Rh$_2$AlSc (space group Immm); DFT (LDA); DOS near E$_F$ (about ±0.4 eV): 0.232 states/eV per atom